First-principles data

When AlCo₁₂GaTa₂ (space group #139) is calculated with r²SCAN, the net magnetic moment μ is 0.72 μB/atom.
We ran r²SCAN on Al on the Ge site (site 8 of 9) in CGe₉ (space group #160) (1-in-36 replacement) and found that its substitution energy is 0.05 eV.
We ran SevenNet-l3i5 (machine-learned potential) on CaCu₂Mg₂ (space group #12) and found that its bulk elastic modulus is 42 GPa.
When HfZr2MoC4 (space group C2/m) is calculated with r²SCAN (remark: doubtful: it includes the strain energy of another functional's geometry), the formation enthalpy is -0.82 eV/atom.
We ran GGA-PBEsol on KS₄Sn₂ (space group #8) and found that its hole effective mass (harmonic mean over directions) is 2.457 m0.
We ran r2SCAN+SOC on the (11-20) facet of Bi₂Hf₃P₂Ti (space group #156) (9.4 Å thick layer) and found that its density of states within about 0.2 eV of the Fermi energy is 0.417 states/eV per atom.
When Zn on the Ga site in Au₃GaSr₂ (space group #25) (1-in-4 replacement) is calculated with r2SCAN+SOC (remark: doubtful: it includes the strain energy of another functional's geometry), the substitution energy is 0.27 eV.
When the (11-20) facet of CoW (space group #166) (4.0 Å thick layer) is calculated with PBEsol+DMFT, the highest long-lived on-site d-electron moment in the paramagnetic (PM) phase is 0.725 Bohr magnetons, the highest instantaneous on-site magnetic moment of the d electrons is 1.578 Bohr magnetons and the mass enhancement m*/m is 1.961.
We ran vdW-DF3-opt2 on the (10-10) facet of FeSc₆Se₂ (space group #189) (12.7 Å thick layer) (remark: doubtful: it includes the strain energy of another functional's geometry) and found that its γ_surf is 0.86 J/m^2.
We ran GGA-PBEsol on Pb3SnS2Se2 (space group P4/mmm) and found that its bulk elastic modulus is 57 GPa.
We ran HSE on the (10-10) facet of IrRhTa (space group #194) (11.4 Å thick layer) and found that its vacuum work function is 3.94 eV.
When a 2D sheet of S₂Se₆Sn₃Ta (space group #10) (2 layers thick) is calculated with rVV10, the energy of cleavage is 0.38 J/m^2.
When B2 AlPd (space group #221) is calculated with PET-OMAD-S (machine-learned potential), the polycrystalline shear modulus in the Voigt-Reuss-Hill approximation is 53.39 GPa, the Young's modulus E in the Hill approximation is 143.5 GPa, the elastic constant C11 is 190.7 GPa, the elastic constant C12 is 134.9 GPa, the elastic constant C44 is 82.28 GPa and the Poisson's ratio (Hill) is 0.344.
When the neutral O vacancy in FeIK₂O₆ (space group #225) (40-site supercell) is calculated with GGA-PBEsol (remark: not the ground state; doubtful: the moment doesn't fit the electron count, so bands are partly filled on this k-mesh), the net spin magnetic moment per cell is 18.89 Bohr magnetons and the maximum spin magnetic moment on a single atom is 3.725 Bohr magnetons.
We ran r2SCAN+D3(BJ) on GaRhSe₃ (space group #11) and found that its formation enthalpy is -0.54 eV/atom.
When Ag₃Bi₂FrK₂ (space group #166) is calculated with TPSS (remark: doubtful: it includes the strain energy of another functional's geometry), the formation enthalpy is -0.22 eV/atom.
When YPt3Ni2 (space group P6/mmm) is calculated with GGA-PBEsol, the density of states within about 0.4 eV of the Fermi energy is 0.857 states/eV per atom.
We ran r2SCAN-L on Ti4Rh2Pt2CuAg3Al4 (space group I-42m) (remark: doubtful: it includes the strain energy of another functional's geometry) and found that its ΔE_mix vs. P-4m2 Ti₂RhPtCu₂Al₂ and P-4m2 Ti₂RhPtAg₂Al₂ is 4.632 meV atom⁻¹.
When Zr on the Ti site in In₃IrPdTi₃ (space group #174) (1-in-9 replacement) is calculated with vdW-DF2, the density of states within about 0.4 eV of the Fermi energy is 0.728 states/eV per atom.
We ran r2SCAN+SOC on the (010) surface of Sc6Te3SeS2 (space group C2/m) (17.4 Å film) (remark: doubtful: it includes the strain energy of another functional's geometry) and found that its γ_surf is 1.02 J/m^2.
When the (0001) facet of NiSn₃ (space group #176) (4.0 Å thick layer) is calculated with TM, the density of states within about 0.2 eV of the Fermi energy is 1.128 states/eV per atom.
When the (0001) facet of PtRu₆ (space group #166) (15.4 Å thick layer) is calculated with GGA-PBEsol, the density of states within about 0.2 eV of the Fermi energy is 1.113 states/eV per atom.
We ran GGA-PBEsol on the (001) surface of NbNiGe (space group I4/mmm) (12.9 Å film) and found that its computed band gap is 0.00 eV.
We ran r2SCAN+SOC on Mo₂NbW (space group #216) and found that its density of states within about 0.2 eV of the Fermi energy is 0.419 states/eV per atom and its average Fermi velocity is 7.292 10⁵ m/s.
We ran r2SCAN+D4 on Br₄CsF₄Rb₃ (space group #38) and found that its hole effective mass (harmonic mean over directions) is 2.300 m0 and its ΔE_mix vs. I4/mmm RbBrF and I4/mmm CsBrF is 6.743 meV atom⁻¹.
We ran HSEsol on the (11-20) facet of GaIO₆Pb (space group #149) (10.3 Å thick layer) and found that its electron affinity (EA) is 4.58 eV.
When the (0001) facet of Nb₃W (space group #166) (5.6 Å thick layer) is calculated with r2SCAN+SOC (remark: doubtful), the density of states within about 0.2 eV of the Fermi energy is 0.930 states/eV per atom.
We ran LDA on GaAlS3 (space group P1) and found that its computed maximum bandgap in the neighbourhood of the Fermi energy is 1.026 eV and its computed gap between the highest occupied and lowest unoccupied levels is 1.026 eV.
We ran optB88-vdW on the (100) facet of Al₄Cu₂Ir₂Ru (space group #119) (6.1 Å thick layer) (remark: doubtful: it includes the strain energy of another functional's geometry) and found that its γ_surf is 0.87 J/m^2.
We ran r2SCAN+D3(BJ) on a 2D sheet of BrIS₂Sc₂ (space group #25) (2 layers thick) and found that its hole effective mass (harmonic mean over directions) is 0.372 m0.
We ran HSE on Hf₂PZnZr (space group #36) and found that its computed band gap is 0.00 eV.
We ran GGA-PBEsol on the (110) facet of Pd₂SrZr (space group #123) (7.2 Å thick layer) and found that its vacuum work function is 3.04 eV.